Simulation summary

Q: What does DFT (PBEsol) give for CdCuW2O8 [P2]?
A: The average nearest-neighbor distance at the 6-coordinate Cu site is 2.119 Å.

Task: estimate the DFT (PBE) result for MgCuW<sub>2</sub>O<sub>8</sub> [P2, no. 3].
Answer: average nearest-neighbor distance at the 6-coordinate Cu site 2.117 Å